Simulation summary

Within r²SCAN-D4//ωB97X-D3(BJ), the gas-phase ion-pair dissociation e⁻ + SiClBr2 → SiBr2⁺ + Cl⁻ + e⁻ (remark: not checked against measurements) is found to have a thermochemical threshold energy at 0 K of 8.56 eV.
the gas-phase dissociative ionization e⁻ + SbCl3(PH3) → SbCl2(PH3)⁺ + Cl + 2 e⁻ was studied in ωB97M-V//ωB97X-D3(BJ) (remark: not checked against measurements), where its thermochemical threshold energy at 0 K equals 10.21 eV.
the gas-phase dissociative electron attachment e⁻ + GaMe2(CF3) → GaMe2⁻ + CF3 was studied in B2GP-PLYP-D3(BJ)//ωB97X-D3(BJ) (remark: not checked against measurements), where its thermochemical threshold energy at 0 K equals 2.32 eV.
the gas-phase dissociative electron attachment e⁻ + GeMe2(NH2) → GeMe(NH2)⁻ + CH3 was studied in r²SCAN-D4//ωB97X-D3(BJ) (remark: not checked against measurements), where its thermochemical threshold energy at 0 K equals 1.37 eV.
Within ωB97M-V//ωB97X-D3(BJ), the gas-phase ion-pair formation e⁻ + PEt2 → PEt⁻ + C2H5⁺ + e⁻ (remark: not checked against measurements) is found to have a thermochemical threshold energy at 0 K of 10.06 eV.
Within PBE0-D3(BJ)//ωB97X-D3(BJ), the gas-phase dissociative ionization e⁻ + AlMe2(SMe) → AlMe(SMe) + CH3⁺ + 2 e⁻ (remark: not checked against measurements) is found to have a thermochemical threshold energy at 0 K of 13.33 eV.
Within B2GP-PLYP-D3(BJ)//ωB97X-D3(BJ), the gas-phase dissociative ionization e⁻ + Mo(NMe2)2 → Mo(NMe2)⁺ + NMe2 + 2 e⁻ (remark: not checked against measurements) is found to have a thermochemical threshold energy at 0 K of 9.46 eV.
Within PBE0-D3(BJ)//ωB97X-D3(BJ), e + CF2CFCF2 → CF2 + C2F3+ + 2e (dissociative ionization, gas phase) (parent molecule: pentafluoroallyl radical) (remark: not checked against measurements; a ground state's spin is unsure) is found to have a thermochemical threshold energy at 0 K of 13.40 eV.